Simulation summary

[r2SCAN] Y2Co3Si [P63/mmc]: EFG tensor eigenvalue Vzz for Y = -1.45 ×10²¹ V/m², η of the EFG at Y = 0.00, EFG tensor eigenvalue Vzz for Co = -1.37 ×10²¹ V/m², η of the EFG at Co = 0.27, Co quadrupolar coupling constant CQ (absolute value) = 13.9 MHz, highest pure quadrupole resonance frequency of cobalt = 2.96 MHz